Simulation summary

Compound & Space group & Case & Functional & Remark & Result \\
\hline
C center in Al$_{12}$Ga$_{33}$In$_3$N$_{48}$ at −0.45% lattice strain & - & - & HSE (32% exact exchange) with Kumagai-Oba charge correction & - & depth of the (+/−) charge transition level 0.306 eV; U_eff 0.538 eV; E$_{opt}$ 1.05 eV \\
rhombohedral magnesium thioaluminate & R$\bar{3}$m, no. 166 & - & DFT-r2SCAN & - & calculated density 2.32 g cm⁻³; decomposition energy ΔE$_d$ (compound minus competing phases) 27 meV per atom; atomization energy per atom 4.33 eV/atom \\
tetragonal Ga$_4$V$_2$Hf & I4/mmm, no. 139 & - & DFT-r2SCAN & - & enthalpy of formation -0.44 eV/atom \\
palmierite-type Nb$_2$Ba$_3$O$_8$ & - & - & DFT-r2SCAN & - & magnetic moment per atom 0.00 μB/atom \\
LuGa2 & Imma & - & DFT-PBEsol & - & enthalpy of formation -0.61 eV/atom \\
rhombohedral TaBiAg$_2$O$_6$(01$\bar{1}$5) slab & R$\bar{3}$, no. 148 & - & r²SCAN+rVV10 & may be polar & γ$_{surf}$ 0.98 J/m² \\
surface made up of HO–Si–CH$_2$–Si–Cl dimers & - & - & DFT-PBE & - & strain plus steric repulsion energy 0.50 eV per dimer; IE 4.90 eV \\
antifluorite sodium oxide & - & ion: Na, by: vacancy, directions: 1 & r²SCAN (on a learned potential's structures, which DFT didn't relax again where its forces were small, with any size correction from that potential's own relaxations) & - & sodium vacancy migration energy 0.24 eV \\